1. a free-standing (100) film of 6 cation layers cut from non-polar orthorhombic (Pbcn) Hf0.5Zr0.5O2, indexed on a 4.9 × 5.7 × 5.2 Å cell, Hf and Zr in alternate planes, with 2 H2O taken up on each face per 30 Å² cell: HSE06 on r2SCAN+rVV10 geometries (remark: the same calculation in r2SCAN+rVV10 missed its lab check) E_surf (mean of both faces, relative to the crystal and free H2O at 0 K) 0.0 J/m^2, reaction energy per H2O taken up by the bare film (negative if exothermic) -1.738 eV
2. freestanding (-101)-oriented monoclinic ZrO2 (P21/c) thin film with a thickness of 8 cation layers, with 1 HF taken up on each face per 35 Å² cell: LDA on r2SCAN+rVV10 geometries (remark: not checked against measurements) E_surf (mean of both faces, relative to the crystal and free HF at 0 K) 0.5 J/m^2, energy above the monoclinic bulk (space group P21/c), with HF referenced to the free molecule at 0 K 129.2 meV per cation, reaction energy per HF taken up by the bare film (negative if exothermic) -2.316 eV
3. isolated slab of 6 cation layers cleaved from bulk rutile TiO2 (P42/mnm) along the (100) plane, 2×2 cell, with 1 × (O replaced by 2 F) on each face per 54 Å² cell: one-shot HSE06 on r2SCAN+rVV10 orbitals and geometries (remark: not checked against measurements) E_surf (mean of both faces, relative to the crystal and free HF and H2O at 0 K) 0.3 J/m^2, energy of the exchange reaction between the bare film and HF, evolving H2O, per O replaced by 2 F (negative if exothermic) -1.363 eV, shift in bulk-based ionization potential from the bare-slab value (averaged over both surfaces) 0.18 eV
4. free-standing (101) slab of tetragonal (P42/nmc) HfO2 with 5 cation layers, indexed on a 3.6 × 3.6 × 5.2 Å cell, with 1 × (O added as a peroxide) on each face per 45 Å² cell: r2SCAN on r2SCAN+rVV10 geometries (remark: not checked against measurements) E_surf (mean of both faces, relative to the crystal and free O2 at 0 K) 1.3 J/m^2, energy above the monoclinic bulk (space group P21/c), with O2 referenced to the free molecule at 0 K 504.9 meV per cation, ΔE_bulk of the parent phase relative to the m-phase (P21/c) 147.5 meV per cation, oxygen adsorption energy E_ads per adatom in the peroxo configuration, with respect to the clean film and O2 (exothermic if negative) -0.097 eV, abs(E_vac(top face) − E_vac(bottom face)) 0.00 eV